Calculated properties

Q: What does DFT-PBEsol give for interstitial Na in zinc-blende InP (F-43m) (charge +1)?
A: The diagonal element of the isotropic on-site force-constant matrix of Na is 5.4 eV/Å².